HSEsol gives orthorhombic AgAu2Ba3Mg6Pt3 (space group Fmm2) a calculated bandgap energy of 0.00 eV. AM05 predicts that a (100)-oriented surface of tetragonal FeNiPt2 (space group I-4m2) (9.3 Å film) has a work function Φ of 4.79 eV. PBEsol+D3(BJ) predicts that Al8P5Bi2As (space group Pm) (remark: doubtful: it includes the strain energy of another functional's geometry) has an E_f of -0.26 eV atom⁻¹. mBEEF gives Hf_Nb in tetragonal ordered Ta0.5Nb0.5Mo3 (space group P4/mmm) (1 in 4) a density of states N(E) averaged over approximately EF ± 0.4 eV of 0.544 states/eV per atom. r2SCAN meta-GGA gives rhombohedral C5NbTa2V2 (space group R-3m) a density of states N(E) averaged over approximately EF ± 0.4 eV of 0.408 states/eV per atom. r2SCAN meta-GGA gives a (010)-oriented surface of monoclinic Ag2Ba2Se5Th (space group C2/m) (4.3 Å film) an electron affinity χ of 2.57 eV. r2SCAN+D3(BJ) predicts that neutral Se_i in tetragonal Cd7S5Se2 (space group I-4m2) (28-atom cell, from the pure elements) (remark: doubtful: it includes the strain energy of another functional's geometry) has a defect formation energy of 1.57 eV. DFT (PBEsol) gives a (100)-oriented surface of orthorhombic ordered Cd0.2Hg0.8Te (space group Imm2) (6.9 Å film) (remark: doubtful: the cells may differ in a second way, such as a distortion that only some of them made, so their differences needn't come from the stated change) an electron affinity χ of 4.05 eV. r2SCAN-L gives In_Nb in rhombohedral potassium niobate (space group R3m) (1 in 7) (remark: doubtful: it includes the strain energy of another functional's geometry) a substitution energy of 7.61 eV. PET-OMAD-S (machine-learned potential) predicts that Ta6NbWC4N4 (space group Fmm2) has a compression modulus of 303 GPa. rev-vdW-DF2 predicts that tetragonal AgY4Zn (space group P4/mmm) (remark: doubtful: it includes the strain energy of another functional's geometry) has an E_f of -0.21 eV atom⁻¹. M11-L gives neutral Ga_Mg (next to 3 Ga, 4 Mg and 4 Pt) in hexagonal GaMg4Pt2Si (space group P-6m2) (32-atom cell) a density of states N(E) averaged over approximately EF ± 0.4 eV of 0.190 states/eV per atom.